compound & case & functional & remark & surface formation energy (mean of both faces, relative to the crystal and free NH3 at 0 K) [J m⁻²] & ΔE vs. bulk m-phase (P21/c) and free NH3 at 0 K [meV per cation] & E_rel of the parent crystal (reference: bulk monoclinic P21/c) [meV per cation] & NH3 adsorption energy per pair of charges placed on the faces, relative to the clean slab (negative if exothermic) [eV] \\
\hline
a free-standing (101) film of 8 cation layers cut from polar orthorhombic (Pca21) ZrO2 & polar axis c, with 1 × (NH2⁻ added on the positive face and H⁺ added on the negative face) per 37 Å² cell & r2SCAN on r2SCAN+rVV10 geometries & not checked against measurements & 1.36 & 443.5 & 50.0 & -2.503 \\